| Crystal | Space group | System | Functional | Remark | Result |
|---|---|---|---|---|---|
| α-cristobalite SiO2(101) slab terminated by 2.4 Me3SiO and 2.4 OH groups per nm² of surface | - | C atom (in a molecule with no bond to the surface; bonded to 3 H and Hf) of intact adsorbed Hf(MeCp)2Me(OMe), coverage 0.61 per nm² | PBEsol ΔSCF on r2SCAN+rVV10 geometries | not checked against measurements; one of several forms of this termination | core-level C 1s binding-energy shift (relative to C bonded to 3 H and Hf in gaseous Hf(MeCp)2Me(OMe)) -0.74 eV |
| SiO2 on the polar faces of 4H-SiC (model 4) | - | C atom (bonded to 1 O at 1.40 Å and 3 C at 1.63 to 1.67 Å; bonded to the added O; 0.9 Å into the 4H-SiC from the interface at the Si face (0001) of 4H-SiC) at a regular C-C bond with added O (charge 0; 0.5 Å into the 4H-SiC from the interface at the Si face (0001) of 4H-SiC) in a stack | PBEsol ΔSCF on HSE06 geometries | atoms' shifts narrowly missed their lab check; one small model of the interface; a bond of the stack has broken; the named bond stays whole, and another breaks | C 1s core-level shift relative to the mean binding energy inside defect-free 4H-SiC 4.03 eV; carbon 1s chemical shift excluding final-state screening, referred to the average photoemission line inside the defect-free SiC (4H polytype) 3.64 eV; final-state (FS) part of the carbon 1s photoemission line shift from the interior average of the 4H-SiC in the absence of the defect 0.39 eV |
| hydroxyl-covered wurtzite-type ZnO(0001) bearing 5.6 bridge-bonded OH groups per square nanometer | - | C atom (in C5H13InNO; bonded to 2 H and 2 C) of the adsorbed product of the step O-InMe(dmp)* + H2O → O-In(OH)(dmp)* + CH4 (earlier: InMe2(dmp) binds at O-H and loses Me as CH4; dmp = 3-dimethylaminopropyl), coverage 0.92 per nm² | r2SCAN ΔSCF on r2SCAN+rVV10 geometries | not checked against measurements; the slab has an unscreened polarization field; the product may have lower forms | core-level C 1s binding-energy shift (relative to C bonded to 2 H and 2 C in gaseous InMe2(dmp)) -1.65 eV; initial-state part of the C 1s shift (relative to C bonded to 2 H and 2 C in gaseous InMe2(dmp)) -0.79 eV; final-state (screening) part of the C 1s shift (relative to C bonded to 2 H and 2 C in gaseous InMe2(dmp)) -0.86 eV |
| diamond (C) | - | S_C-C_i complex, charge +2, atom: C with 3 C at 1.31 to 1.50 Å and 1 S at 1.73 Å, part of the defect | HSE06 ΔSCF on r2SCAN geometries | such values missed their lab check; one k-point can split like atoms by about 0.3 eV | binding-energy shift of the C 1s photoemission peak from its position in the defect-free material 0.29 eV |
| GaAs(110) (clean surface) | - | C atom (bonded to 2 H, C and Ga; C-C 1.53 Å, C-Ga 1.99 Å; one of 2 alike) of intact adsorbed GaEt3, coverage 0.74 per nm² | PBEsol ΔSCF on r2SCAN+rVV10 geometries | not checked against measurements; at best metastable, as a reacted form is lower | ΔBE(C 1s) relative to C bonded to 2 H, C and Ga in gaseous GaEt3 -1.26 eV |
| adsorbate-free (111) surface of CoSi2 with Si/Co/Si as its top three atomic layers | - | C atom (in a molecule with no bond to the surface; bonded to 2 H, C and Ga; one of 3 alike) of intact adsorbed GaEt3, coverage 0.91 per nm² | PBEsol ΔSCF on r2SCAN+rVV10 geometries | not checked against measurements; at best metastable, as a reacted form is lower; a charge-transfer final state, so the main line may lie higher | core-level C 1s binding-energy shift (relative to C bonded to 2 H, C and Ga in gaseous GaEt3, after adding the adsorbate-free surface's work function) -1.96 eV |
| GaN(10-10) (clean surface) | - | C atom (in C6H16NSi; bonded to H, 2 C and N; one of 2 alike) of reacted SiH3(NiPr2) (split into C6H16NSi (on Ga and N) and H (on Ga)), coverage 1.01 per nm² | HSE06 ΔSCF on r2SCAN+rVV10 geometries | not checked against measurements; other products may be lower | core-level C 1s binding-energy shift (relative to C bonded to H, N and 2 C in gaseous SiH3(NiPr2)) 0.06 eV |
| bare (100)-oriented germanium surface with asymmetric dimers in a primitive (2×2) pattern | - | C atom (in C4H10AlO; bonded to H, O and 2 C) of the adsorbed product of the step AlMe2(OiPr) → AlMe(OiPr)* + Me*, coverage 0.78 per nm² | r2SCAN ΔSCF on r2SCAN+rVV10 geometries | not checked against measurements; the product may have lower forms; less sure, as electrons probably drifted into a level that the hole pulls down | chemical shift of the C 1s binding energy against C with H, O and 2 C neighbours in a free dimethylaluminium isopropoxide (DMAI) molecule -0.15 eV; final-state (screening) contribution to the C 1s core-level binding-energy shift relative to C bonded to H, O and 2 C in gaseous AlMe2(OiPr) -1.75 eV |
| MgO(111) (hydroxylated, bridging OH: 13.1 nm⁻²) | - | C atom (bonded to 3 H and N; C-N 1.44 Å; one of 2 alike) of intact adsorbed Hf(NMe2)4, coverage 1.09 per nm² | r2SCAN ΔSCF on r2SCAN+rVV10 geometries | not checked against measurements | carbon 1s core-electron binding-energy shift relative to C bonded to 3 H and N in gaseous Hf(NMe2)4, averaged over 8 such atoms -2.40 eV; initial-state contribution to the C 1s core-level binding-energy shift relative to C bonded to 3 H and N in gaseous Hf(NMe2)4, averaged over 8 such atoms -1.65 eV; ΔBE_final(C 1s) vs. gas-phase TDMAHf, C with 3 H and N neighbours, mean over 8 such atoms -0.75 eV |
| adsorbate-free hexagonal La2O3(0001) | - | C atom (bonded to O and 2 C) of intact adsorbed acetylacetone (enol), coverage 0.83 per nm² | PBEsol ΔSCF on r2SCAN+rVV10 geometries | not checked against measurements; at best metastable, as a reacted form is lower; a little less sure, as it converged slowly | C 1s XPS chemical shift with respect to the C atom of gaseous acetylacetone that is bonded to O and 2 C and lies 1.25, 1.43 and 1.50 Å from its non-hydrogen neighbours -1.95 eV |
| bare monoclinic-phase HfO2 (001) substrate | - | C atom (bonded to H and 2 C; one of 3 alike) of intact adsorbed pyridine, coverage 0.95 per nm² | r2SCAN ΔSCF on r2SCAN+rVV10 geometries | not checked against measurements; the surface is metastable, as it has a lower form; a bond of the surface opens | C 1s XPS binding-energy shift relative to C bonded to H and 2 C in pyridine vapour, averaged over 3 such atoms 0.34 eV; initial-state part of the C 1s shift (relative to C bonded to H and 2 C in gaseous pyridine, a mean over 3 such atoms) 1.46 eV; final-state (screening) part of the C 1s shift (relative to C bonded to H and 2 C in gaseous pyridine, a mean over 3 such atoms) -1.12 eV |
| clean surface of Al2O3 in the amorphous phase | - | C atom (in C2H3O2; bonded to 2 O and C) of reacted acetic acid (split into C2H3O2 (on Al) and H (on O)), coverage 0.90 per nm² | HSE06 ΔSCF on r2SCAN+rVV10 geometries | not checked against measurements; one small patch, and a learned potential made the glass; other products may be lower; less sure, as electrons probably drifted into a level that the hole pulls down | chemical shift ΔE_b of the carbon 1s binding energy relative to carbon bonded to 2 oxygen atoms and to carbon in AcOH vapour -0.65 eV |
| (2×1)-reconstructed Si0.5Ge0.5(100) with each dimer atom capped by a single H | - | C atom (in C2H2; bonded to H and C, and to Ge of the surface) of reacted C2H2 (inserted into a surface Ge-Si bond), coverage 0.82 per nm² | PBEsol ΔSCF on r2SCAN+rVV10 geometries | not checked against measurements; one random arrangement of the alloy; other products may be lower; less sure, as electrons probably drifted into a level that the hole pulls down | C 1s binding energy shift relative to the C atom bonded to H and C in gas-phase C2H2 -2.90 eV |
| gaseous 1-methylcyclopentadiene (MeCpH) | - | C atom (bonded to 2 H and 2 C), isolated molecule | CCSD(T) with a fixed core hole on r2SCAN+rVV10 geometries | - | E_B(C 1s) − E_B(C 1s of C bonded to 4 H in gas-phase CH4) -0.14 eV |
| clean (111) surface of iridium | - | C atom (in C6H18HfN3; bonded to 3 H and N; C-N 1.45 Å) of the adsorbed product of the step Hf(NMe2)4 → Hf(NMe2)3* + NMe2*, coverage 0.98 per nm² | r2SCAN ΔSCF on r2SCAN+rVV10 geometries | not checked against measurements; the product may have lower forms; the hole is probably overscreened in this small cell | core-level C 1s binding-energy shift (relative to C bonded to 3 H and N in gaseous Hf(NMe2)4, a mean over 8 such atoms, after adding the adsorbate-free surface's work function) 0.28 eV; final-state (screening) part of the C 1s shift (relative to C bonded to 3 H and N in gaseous Hf(NMe2)4, a mean over 8 such atoms, after adding the adsorbate-free surface's work function) -1.61 eV |
| hydroxylated bixbyite In2O3(111) substrate with 3.4 × 10¹⁴ bridging OH groups/cm² | - | C atom (in C2H3O2; bonded to 3 H and C) of the adsorbed product of the step OH* + AcOH → OAc* + H2O, coverage 0.56 per nm² | HSE06 ΔSCF on r2SCAN+rVV10 geometries | not checked against measurements; the product may have lower forms | chemical shift ΔE_b of the carbon 1s binding energy relative to carbon bonded to 3 hydrogen atoms and to carbon in AcOH vapour -1.71 eV |
| 4H-SiC | P63mc | Al on Si's site next to C on Si's site, 4H polytype, charge -1, on the Si site with 4 C at 1.88 to 1.89 Å, atom: C with 3 Si at 1.84 to 1.85 Å and 1 Al at 1.97 Å, 2.0 Å from the defect | r2SCAN ΔSCF | such values missed their lab check | C 1s binding energy shift with respect to the corresponding site in the pristine bulk -1.11 eV; C 1s binding energy minus its site-averaged value in the defect-free lattice -1.14 eV; initial-state term of ΔE_B(C 1s) (defective minus perfect crystal, same site) -1.14 eV; screening contribution to the C 1s binding-energy shift with respect to the corresponding site in the pristine crystal 0.03 eV |
| bare monoclinic-phase ZrO2 (001) substrate | - | C atom (in C3H9Si; bonded to 3 H and Si; one of 3 alike) of reacted SiMe3Cl (split into C3H9Si (on O) and Cl (on Zr)), coverage 0.93 per nm² | r2SCAN ΔSCF on r2SCAN+rVV10 geometries | not checked against measurements; the surface is metastable, as it has a lower form; other products may be lower | C 1s photoelectron line shift in binding energy, with C coordinated to 3 H and one Si in TMCS vapor set to zero -0.91 eV; initial-state part of the C 1s shift relative to C bonded to 3 H and Si in gaseous SiMe3Cl 0.15 eV; final-state effect in the C 1s core-level binding energy shift with respect to C coordinated to 3 H and Si in gas-phase TMCS -1.06 eV |
| gaseous cyclohexene | - | C atom (bonded to 2 H and 2 C; C-C 1.53 Å; one of 2 alike), isolated molecule | CCSD(T) with a fixed core hole on r2SCAN+rVV10 geometries | - | E_B(C 1s) − E_B(C 1s of C bonded to 4 H in gas-phase CH4) -0.42 eV |
| bare (100)-oriented silicon surface with asymmetric dimers in a primitive (2×2) pattern | - | C atom (in C2H6N; bonded to 3 H and N; one of 2 alike) of the adsorbed product of the step Ti(NMe2)4 → Ti(NMe2)3* + NMe2*, coverage 0.85 per nm² | PBEsol ΔSCF on r2SCAN+rVV10 geometries | not checked against measurements; the product may have lower forms | C 1s core-level shift referenced to C with 3 H neighbours and one N neighbour in Ti(NMe2)4 vapour, averaged over 8 such atoms -0.35 eV |
| bare (0001) β-Si3N4 | - | C atom (in C8H12Pt; bonded to 3 H and Pt; C-Pt 2.05 Å) of reacted Pt(MeCp)Me3 (split into C9H15Pt (on N and Si) and H (on N)), coverage 0.67 per nm² | r2SCAN ΔSCF on r2SCAN+rVV10 geometries | not checked against measurements; the surface is metastable, as it has a lower form; other products may be lower | core-level C 1s binding-energy shift (relative to C bonded to 3 H and Pt in gaseous Pt(MeCp)Me3) 0.31 eV; initial-state part of the C 1s shift (relative to C bonded to 3 H and Pt in gaseous Pt(MeCp)Me3) 1.22 eV; final-state (screening) part of the C 1s shift (relative to C bonded to 3 H and Pt in gaseous Pt(MeCp)Me3) -0.91 eV |
| clean (110) surface of tantalum | - | C atom (in C6H18HfN3; bonded to 3 H and N; C-N 1.47 Å; one of 5 alike) of the adsorbed product of the step Hf(NMe2)4 → Hf(NMe2)3* + NMe2*, coverage 0.81 per nm² | r2SCAN ΔSCF on r2SCAN+rVV10 geometries | not checked against measurements; the product may have lower forms | core-level C 1s binding-energy shift (relative to C bonded to 3 H and N in gaseous Hf(NMe2)4, a mean over 8 such atoms, after adding the adsorbate-free surface's work function) -0.33 eV; initial-state part of the C 1s shift (relative to C bonded to 3 H and N in gaseous Hf(NMe2)4, a mean over 8 such atoms, after adding the adsorbate-free surface's work function) 1.94 eV; final-state (screening) part of the C 1s shift (relative to C bonded to 3 H and N in gaseous Hf(NMe2)4, a mean over 8 such atoms, after adding the adsorbate-free surface's work function) -2.27 eV |
| InP(110) (clean surface) | - | C atom (in CH3; bonded to 3 H, and to P of the surface) of reacted InMe3 (split into C2H6In (on In and P) and CH3 (on P)), coverage 0.68 per nm² | r2SCAN ΔSCF on r2SCAN+rVV10 geometries | not checked against measurements; other products may be lower | E_B(C 1s) − E_B(C 1s, C bonded to 3 H and In in gas-phase InMe3) 0.25 eV; initial-state part of the C 1s shift relative to C bonded to 3 H and In in gaseous InMe3 1.77 eV; ΔE_FS, final-state part of the C 1s CLS referenced to C bound to 3 H and In in gaseous In(CH3)3 -1.52 eV |
| clean (111) surface of rhodium | - | C atom (in CH3; bonded to 3 H, and to 3 Rh of the surface) of the adsorbed product of the step NMe2* → NMe* + CH3* (earlier: NMe2 is adsorbed alone), coverage 1.01 per nm² | PBEsol ΔSCF on r2SCAN+rVV10 geometries | not checked against measurements; the product may have lower forms | core-level C 1s binding-energy shift (relative to C bonded to 3 H and N in gaseous HNMe2, after adding the adsorbate-free surface's work function) -1.96 eV |